According to HSE06 hybrid DFT, a neutral Ga vacancy (site 1 of 2) in InGa4Te7 (Pmn21) (24-atom cell, from the pure elements) (remark: doubtful: it includes the strain energy of another functional's geometry) has a defect formation energy of 1.95 eV.
According to r2SCAN meta-GGA, a neutral interstitial C atom (C_i) in ordered W0.375Mo0.625 (Im-3m, cubic) (32-atom cell, W-rich growth conditions) has a defect formation energy of 1.78 eV.